Calculated properties

| formula | space group | case | method | result |
|---|---|---|---|---|
| YIrF₆ | R3̄ | vacancy on the fluorine sublattice | HSE06 hybrid DFT | transition level ε(+/0) measured from the VBM 0.84 eV; transition level ε(+/0) measured down from the CBM 3.66 eV; transition level ε(0/-) measured from the VBM 2.48 eV; transition level ε(0/-) measured down from the CBM 2.02 eV |
| BaAgScSe₃ | P2₁/m | magnesium-for-scandium substitution | r2SCAN+rVV10 with HSE06 band edges | transition level ε(0/-) measured from the VBM 0.03 eV; transition level ε(0/-) measured down from the CBM 1.39 eV |